Calculated properties

| compound | space group | system | theory | result |
|---|---|---|---|---|
| Sc4TiN4 | I4/m | (100) surface, 10.4 Å film | DFT (PBEsol) | work function φ 2.57 eV |
| AuSiAs | P1 | P-for-Si substitution ($\mathrm{P_{Si}}$) (site 2 of 2), on 1 of 12 sublattice sites | DFT (PBEsol) | energy of substitution 0.19 eV |
| Zr$_5$Ti$_2$N$_7$ | I4/mmm | - | DFT (PBEsol) | density of electronic states g(E) within roughly 0.4 eV on either side of the Fermi level 0.379 states/eV per atom |
| Cd5HgSSe5 | R3 | Sb substituting for Se (site 2 of 3), 1 in 20 | hybrid DFT (HSE06) | calculated largest gap near E$_F$ 0.766 eV; calculated electronic gap between occupied and empty levels 0.766 eV; total spin moment per cell 1 Bohr magnetons; maximum spin magnetic moment on a single atom 0.393 Bohr magnetons |